Calculated properties

| Compound | System | Method | Remark | Valence band maximum below the vacuum level [eV] |
|---|---|---|---|---|
| GeTe (germanium(II) telluride) | ultrathin sheet | r²SCAN | - | 4.32 |
| ZnCdP2S6 | ultrathin sheet, +1% biaxial strain in its plane | GGA-PBE | - | 6.26 |
| As2Se3 (arsenic(III) selenide) | ultrathin sheet, +0.8% biaxial strain in its plane | HSE06@PBE | - | 5.66 |
| InGaS2 | ultrathin sheet, on the lattice of InGaSe2 | r²SCAN+D3(BJ) | doubtful | 6.43 |
| MoS2 (molybdenum(IV) sulfide) | ultrathin sheet, on the lattice of TaS2 | r²SCAN | - | 5.83 |
| HfO2 | sheet, +2.4% biaxial strain in its plane | GGA-PBEsol | - | 7.71 |
| MoTe2 | sheet | GGA-PBEsol | - | 4.89 |
| InSe (indium(II) selenide) | ultrathin sheet | GGA-PBE | - | 5.95 |
| GaTe | sheet | r²SCAN | - | 5.52 |
| PbPtSe4 | ultrathin sheet | GGA-PBE | - | 5.34 |
| MoSSe | sheet, +1% biaxial strain in its plane | GGA-PBE | doubtful | 5.08 |
| WMoSe4 | ultrathin sheet | RPBE | - | 5.05 |
| ZrSSe | sheet | GGA-PBEsol | doubtful | 5.75 |
| InS (indium(II) sulfide) | ultrathin sheet, +4.5% uniaxial strain along a shortest lattice vector, other dimensions held | GGA-PBEsol | - | 6.24 |
| BiSbSe3 | sheet | GGA-PBEsol | - | 5.67 |
| GeS | sheet, -3% biaxial strain in its plane | HSE06@PBE | - | 5.01 |
| AlN (aluminium nitride) | ultrathin sheet | r²SCAN+rVV10 | - | 5.57 |
| Bi2Sc2SeS3Te2 | ultrathin sheet | GGA-PBEsol | doubtful | 5.96 |
| Pt2SSe3 | ultrathin sheet | r²SCAN | doubtful | 6.26 |
| BiScS3 | ultrathin sheet | DFT-LDA | - | 6.73 |
| AuBr | sheet | WC | - | 5.15 |
| MnCl2 (manganese dichloride) | ultrathin sheet, on the lattice of CoCl2 | r²SCAN | - | 6.71 |
| MoSeTe | sheet, +3% uniaxial strain along a shortest lattice vector, other dimensions held | HSE06@PBE | doubtful | 4.96 |
| WSSe | ultrathin sheet, -1% biaxial strain in its plane | r²SCAN | doubtful | 5.94 |
| GeSb2Te4 | sheet | r²SCAN | doubtful | 4.68 |
| GeSb2Se2Te2 | ultrathin sheet | GGA-PBE | doubtful | 5.12 |
| GeBiSbTe4 | ultrathin sheet | optB88-vdW | doubtful | 5.48 |
| HfSnS2Se2 | sheet, +2% uniaxial strain in its plane, at right angles to a shortest lattice vector | r²SCAN | doubtful | 6.31 |
| HfSeTe | sheet | r²SCAN | - | 5.02 |
| WS2 | sheet, on the lattice of WSe2 | PBE0@PBE | - | 6.04 |
| WMoS4 | ultrathin sheet | HSEsol | - | 6.27 |
| Sn3S4Se2 | ultrathin sheet, +1.5% biaxial strain in its plane | GGA-PBE | doubtful | 6.24 |